First-principles data

Within transition-state theory on r²SCAN+rVV10, the reaction N-H* + MoOF4 → N-MoF4(OH)* on amorphous Si3N4 with 4.3 NH2 and 4.3 NH per nm² (1.16 nm² cell, gas at 10 Pa) (remark: this method missed its lab check on sticking probabilities; a higher saddle may lie on the way; an electron probably moves on adsorption; its edge-sharing tetrahedra may be unusually reactive; one patch of a glass that a learned potential made; the saddle may be that of another motion; the slab has a lower form; with estimated vibrations) is found to have a log10 of the prefactor of the reaction from the adsorbed state in s⁻¹ (250 °C) of 12.6 and a log10 of the rate constant of the reaction from the adsorbed state in s⁻¹ (250 °C) of 0.1.